formula  space group  case  functional  remark  result
Ta3B4  Immm  (101) top surface, current along [010], single crystal with fully diffuse surfaces  r²SCAN + a Boltzmann size-effect model  not checked against measurements; its bulk resistivity comes from a calculation that missed its lab check  ρ(295 K) of a square wire, w = h = 5 nm 35.8 μΩ cm; ρ(295 K) of a square wire, w = h = 10 nm 22.7 μΩ cm; ρ(295 K) of a square wire, w = h = 20 nm 16.0 μΩ cm
surface reaction Ni(CH2CHCH2)2(ads) → Ni(CH2CHCH2)(CH2CHCH)(ads) + H(ads) on Ni/Si-terminated NiSi(111) initially covered with 5.2 Cl adatoms per nm²  -  slab cell with a surface area of 1.16 nm²  RPBE//rev-vdW-DF2  the barrier may be too high, as the path starts above the reactants' lowest state; the layer rearranges into a higher form than its reference, and a lower one may exist; the search may have missed a lower arrangement of the layer; it binds differently on the clean surface  ΔE_a,app (covered − clean), with gas-phase reference states 2.44 eV